DFT results

Q: What does r2SCAN+rVV10 + harmonic transition-state theory on rescaled r2SCAN geometries and vibrations give for migration of the B interstitial in MoN (Pnma) (B on the N site with that atom kicked out in the ground state, along the fastest diffusion direction, [001], B2H6 and H2 at 1 bar each, assuming a dilute solution and no compound formation) (remark: not checked against measurements; the defect's cell may have distorted, which slightly raises its energy)?
A: The log₁₀[Φ/(atoms m⁻¹ s⁻¹)] at 100 °C is -33.3, the log₁₀[Φ/(atoms m⁻¹ s⁻¹)] at 400 °C is -6.0 and the log₁₀[Φ/(atoms m⁻¹ s⁻¹)] at 800 °C is 6.7.